pristine ($\bar{1}$11) facet of m-ZrO$_{2}$, surface Zr atom (bonded to 6 O, and to I of the adsorbate; 1.3 Å below the adsorbate-free surface's top heavy atom; one of 3 alike) beside reacted SiH2I2 (split into H2ISi (on O and Zr) and I (on Zr)), coverage 0.75 per nm² / r²SCAN ΔSCF on r²SCAN+rVV10 geometries (remark: its lab check passed, but had no case like this; its calibration, in a metal, may not carry over; other products may be lower; less sure for a transition metal in a compound) / binding energy E$_{b}$ of the zirconium 3d5/2 level with respect to the vacuum level of the surface without adsorbates (calibrated to one measured line) 186.69 eV